Calculations on an O atom (bonded to 1 In and 2 Zn; 2.73 Å from the defect) at interstitial H (charge -1; as H on metal; nearest metals Zn at 1.6 Å, Zn at 1.7 Å, Zn at 2.7 Å, In at 2.9 Å and Zn at 3.2 Å) in amorphous InZnO_x (In/Zn = 1/3) with HSE06 on r2SCAN geometries (remark: such values missed their lab check; a learned potential made the glass; usually not the lowest form at this charge; includes a lasting rearrangement of the glass) yield a quadrupole coupling C_Q of ¹⁷O of -3.52 MHz.
With r2SCAN with semicore states, we obtain for an O atom (bonded to 2 Ga and 1 Zn at 1.84 to 1.93 Å) in amorphous 2:1:2 indium-gallium-zinc oxide (defect-free, quenched sample 6) (remark: such values missed their lab check; a learned potential made the glass) a quadrupole coupling C_Q of ¹⁷O of 4.70 MHz.
With LAK on r2SCAN geometries, we obtain for an O atom (bonded to 4 Zn; 2.68 Å from the defect) at an O vacancy holding one H (charge -1; as H on metal; the missing O was bonded to 1 Ga and 3 Zn; nearest metals Zn at 1.3 Å, Ga at 1.7 Å, Zn at 2.0 Å, Zn at 2.1 Å and Zn at 3.2 Å) in amorphous GaZnO_x (Ga/Zn = 1/2) (remark: such values missed their lab check; a learned potential made the glass; it may ionize in a larger cell; metals trap two of the electrons, and in HSE06 such forms are almost never as stable as charge +1) a quadrupole coupling C_Q of ¹⁷O of 3.16 MHz.
Calculations on an O atom (bonded to 4 Zn at 1.93 to 2.01 Å) in amorphous 1:1:4 indium-gallium-zinc oxide (defect-free, quenched sample 5) with LAK on r2SCAN geometries (remark: such values missed their lab check; a learned potential made the glass) yield a quadrupole coupling C_Q of ¹⁷O of 2.73 MHz.